Simulation summary

[r2SCAN+rVV10] GaN(10-10):F,H (one F per top Ga, one H per top N) with 1.0 N nm⁻² each swapped for 3 F, 0.99 nm² cell (remark: a rebuilt layer, which a real surface needn't reach): number of severed backbonds in the slab cell = 2
[r2SCAN+rVV10] initially clean α-Al2O3(1-102) surface after adsorption of 6.6 HBr molecules per nm², 1.22 nm² cell (remark: a rebuilt layer, which a real surface needn't reach): number of severed backbonds in the slab cell = 4